First-principles data

r2SCAN gives orthorhombic SnGeSi (No. 44) (+3% uniaxial strain along [100]) a largest Ge–ligand distance in the first coordination shell of 2.614 Å and a mean transverse strain ε_trans of -0.642 %.
PBEsol gives Ge2SiN4 (Cc) (-1.5% biaxial strain in the (100) plane) a largest Ge–ligand distance in the first coordination shell of 1.870 Å and a strain along the (100) plane normal of 1.157 %.